HSE gives amorphous SnO2 (remark: a learned potential made the glass; not checked against measurements) a share of the highest filled state on Sn of 3 % and a share of the highest filled state on O of 97 %.